Simulation summary

orthorhombic SnSi3C in Imm2; hybrid DFT (HSE06); density of states within about 0.2 eV of the Fermi level: 0.031 states/eV per atom